Simulation summary

Calculations on the band of the torsion of SiH bonded to Si (mixed with the wag of H bonded to two Si; one mode per cell) at the reacting site after the step Si2H5* → SiH* + SiH4(g) (at two bonded surface atoms (Si-Si2H5 and Si-H)) on otherwise H-saturated Si(110) surface (simulation cell of 1.3 nm²) with r²SCAN+rVV10 (remark: not checked against measurements; this method's intensities are noisy on Si and Ge, and weak ones by twofold or more; the product may have lower forms; less sure, as it couples to atoms that were held) yield an IR intensity per cell with the field normal to the surface of 0.0 km/mol.
Calculations on the band of the bend of OH bonded to Si (mixed with the Si-O stretch of OH bonded to Si; motion of the slab's own bonds; one mode per cell) at the reacting site after the step O-H* + Si2Cl6 → O-Si(SiCl3)Cl2* + HCl (SiCl3 = trichlorosilyl) on amorphous SiO2 with 4.1 OH per nm² (1.5 nm² cell) with rev-vdW-DF2 (remark: not checked against measurements; one small patch, and a learned potential made the glass; the product may have lower forms) yield an IR intensity per cell with the field normal to the surface of 46 km/mol.
With r²SCAN+rVV10, we obtain for the band of the umbrella of CH3 bonded to N (6 modes per cell) at the reacting site after the step Ge-H* + Hf(NMe2)4 → Ge-Hf(NMe2)3* + HNMe2 on hydrogen-terminated germanium (100)-(2×1) with one hydrogen atom at each end of every dimer (simulation cell of 1.3 nm²) (remark: not checked against measurements; this method's intensities are noisy on Si and Ge, and weak ones by twofold or more; the product may have lower forms) an IR intensity per cell with the field normal to the surface of 7.8 km/mol.
Calculations on the band of the N-H stretch of hydrogen-bonded NH2 bonded to two Si (the lower in wavenumber of 2 such; one mode per cell) at the reacting site after the step N-H* + MoF6 → N-MoF5* + HF on β-Si₃N₄(0001) functionalized with NH₂ at 6.0/nm² and NH at 6.0/nm² (simulation cell of 1.5 nm²) with PBEsol (remark: not checked against measurements; the product may have lower forms; rough, from few k-points) yield an IIR per cell (in-plane, x + y) of 1800 km/mol.